Simulation summary

With HSE06, we obtain for rhombohedral Sr₂PtGe (R3m) a bulk modulus K of 22 GPa.
Calculations on tetragonal Mn₂In₃ (P4/m) with MACE-MPA-0 (machine-learned potential) (remark: not the ground state) yield a bulk modulus K of 56 GPa.
Calculations on cubic Cs₂SeI₆ (Fm-3m) with PET-MAD-S 1.6 (machine-learned potential) yield a bulk modulus K of 10 GPa.
Calculations on monoclinic RbIn₂GaI₄ (P2/m) with PET-OMat-S (machine-learned potential) yield a bulk modulus K of 13 GPa.
Calculations on hexagonal VGe₂ (P6₂22) with PBEsol yield a bulk modulus K of 150 GPa.
Calculations on tetragonal BiOI with rVV10 yield a bulk modulus K of 37 GPa.
With PET-OMat-S (machine-learned potential), we obtain for tetragonal Ge₆Si₃C (I-4m2) a bulk modulus K of 77 GPa.
With MACE-MPA-0 (machine-learned potential), we obtain for tetragonal CoRu₈ (I4/mmm) a bulk modulus K of 301 GPa.
Calculations on CTe2 (Pa-3) with r²SCAN+rVV10 yield a bulk modulus K of 8 GPa.
With SevenNet-0 (machine-learned potential), we obtain for tetragonal CoPdSi (P4/nmm) a bulk modulus K of 183 GPa.
Calculations on LiSr2RuO6 (I4/m) with SevenNet-0 (machine-learned potential) yield a bulk modulus K of 96 GPa.
Calculations on tetragonal Cu₇Pb (I4/mmm) with r2SCAN yield a bulk modulus K of 126 GPa.
Calculations on rhombohedral Pt₂Pb₅ (R-3m) (on the lattice of Pt2Sn5) with r2SCAN yield a bulk modulus K of 127 GPa.
Calculations on tetragonal Fe₅Co₄Ni (P4/mmm) with EAM (force field) yield a bulk modulus K of 174 GPa.
With SevenNet-l3i5 (machine-learned potential), we obtain for trigonal Ba₃SrZn₃Cl₁₄ (P31m) a bulk modulus K of 31 GPa.
Calculations on cubic MoNi₃ (Pm-3n) with HSE06 yield a bulk modulus K of 253 GPa.